Task: estimate the PBEsol result for In₂Cu₃ScO₆ in C2/m, no. 12.
Answer: electron band mass 0.63 mₑ

Task: estimate the r2SCAN result for ordered Hf₀.₂₅Zr₀.₅Ti₀.₂₅O₂ in C222, no. 21.
Answer: electron band mass 0.94 mₑ